According to DFT-HSE06, ScIn2N3 (Cmc21, No. 36) (+0.5% uniaxial strain along [001]) has a calculated lowest direct bandgap of 2.697 eV.
At the DFT-PBE level, MnNbO4 (I-4m2, No. 119) shows an average volume per atom of 12 Å^3/atom.
According to DFT-r2SCAN, SrPbSn2O6 (Pmm2) (remark: doubtful) has a direction-averaged hole mass m_h (harmonic mean) of 1.696 m_0.
At the PBEsol+SOC level, L12 Ag3Au (Pm-3m) shows an average DOS within approximately ±0.2 eV of the Fermi level of 0.314 states/eV per atom.